First-principles data

formula	system	functional	on-site force constant of Ir (in any direction) [eV/Å²]
3C-SiC	Ir$_{Si}$, charge state +1	r²SCAN	23.2